DFT results

We ran DFT-r2SCAN on an O atom (neighbours Ga at 1.83 Å (which has 4 O), Zn at 1.95 Å (4 O), Zn at 1.96 Å (4 O); 3.17 Å from the defect) at an O vacancy holding one H (charge -1; as H on metal; the missing O was bonded to 2 Ga and 1 Zn; nearest metals Ga at 1.8 Å, Ga at 1.8 Å, Zn at 2.4 Å, Zn at 3.0 Å and Zn at 3.3 Å) in non-crystalline Ga-Zn oxide of metal composition Ga:Zn = 1:1 (remark: not checked against measurements; a learned potential made the glass; metals trap two of the electrons; without the cell's charged background, about 0.2 eV higher per unit of positive charge; with the core hole its sign may differ) and found that its initial-state O 1s binding-energy shift (relative to its element's mean in the defect-free film) is -0.55 eV and its initial-state O 1s binding-energy shift (relative to the same atom without the defect) is -0.70 eV.
When an O atom (bonded to 2 In, 1 Ga and 1 Zn; 3.05 Å from the defect) at an O vacancy (charge 0; the missing O was bonded to 2 In and 1 Ga; nearest metals Ga at 1.5 Å, In at 2.4 Å, In at 2.5 Å, Zn at 2.9 Å and Ga at 2.9 Å) in amorphous In-Ga-Zn oxide (In:Ga:Zn = 2:3:1) is calculated with DFT-r2SCAN (remark: not checked against measurements; a learned potential made the glass; with the core hole its sign may differ), the initial-state O 1s binding-energy shift (relative to its element's mean in the defect-free film) is 0.01 eV and the initial-state O 1s binding-energy shift (relative to the same atom without the defect) is 0.12 eV.